Calculated properties

BiPd (P63/mmc, hexagonal) (+2.4% axial strain along [1-100] at fixed cross-section) was studied in CHGNet 0.3.0 (machine-learned potential), where its energy relative to the unstrained cell equals 2.415 meV/atom and its uniaxial stress, positive in tension equals 1.471 GPa.
Si3GeO8 (Pmmm) (+1.5% uniaxial strain along [100]) was studied in DFT (PBEsol), where its hole mass (harmonic mean over directions) equals 1.223 m_e, its energy relative to the unstrained cell equals 2.964 meV/atom and its uniaxial stress, positive in tension equals 7.826 GPa.
Within PET-OMAD-S (machine-learned potential), Ge2SeTe (R-3m) (at 1.5 GPa) is found to have a volume of 23 Å³ per atom.
TiNbCu6 (Pmm2) was studied in r2SCAN meta-GGA, where its volume equals 13 Å³ per atom.